When RbKHF [R3m] is calculated with r²SCAN, the electron mass m* in the basal (ab) plane is 0.57 mₑ and the electron effective mass m_e* along the c direction is 0.54 mₑ. We ran r²SCAN on dysprosium iron boride (DyFe2B2) [I4/mmm] and found that its second-order elastic constant C11 is 258 GPa, its second-order elastic constant C12 is 202 GPa, its second-order elastic constant C13 is 78.4 GPa, its second-order elastic constant C33 is 163 GPa, its second-order elastic constant C44 is 122 GPa and its second-order elastic constant C66 is 176 GPa. When intermetallic Ca6InGa2 [Immm] is calculated with r²SCAN, the μ_0M_s is 0.016 T and the spin polarisation at the Fermi level is 27 %. When tetragonal Cs2AgF4 is calculated with HSE, the calculated bandgap is 0.3 eV. Experiment gives Cs2AgF4 (phase not stated) an optical gap of 2.2 eV (optical absorption). When iron tungsten oxide (Fe2WO6) [Pnnm] is calculated with r2SCAN+SOC, the magnetocrystalline anisotropy constant is 0.43 MJ/m³ and the E_MAE is 0.14 meV per magnetic atom. We ran r²SCAN on Ca2NI [P63/mmc] and found that its energy separation between the two highest valence bands is 0.00 eV. We ran r²SCAN on strontium scandium sulfide (SrSc4S6) [Cmcm] and found that its mean Bader effective charge Q_B of Sr is 1.53 e, its mean Bader effective charge Q_B of Sc is 1.76 e and its mean Bader effective charge Q_B of S is -1.43 e. When ZnGa3Al12 [P4/mmm] is calculated with r²SCAN, the bulk modulus is 84 GPa.